formula; symmetry; method; remark; magnetic moment [μ_B/atom]
Na2InGaSe4; P2/m; DFT-HSE06; -; 0.00
BiGa2O3F3; P31m; r2SCAN+rVV10; -; 0.00
Li5MgNbN4; Pmmn; DFT-r2SCAN; -; 0.00
Sc2Ru4SnTe; P4/mmm; DFT-r2SCAN; -; 0.00
CsPtCuC4; Cmme; r2SCAN+rVV10; -; 0.00
Al35NbN36; P3m1; DFT-r2SCAN; the magnetic order is undecided; 0.03
Ca7Pb2Ge7F48; R3; DFT-r2SCAN; -; 0.00
Ni2Ga3; P-3m1; DFT-r2SCAN; -; 0.00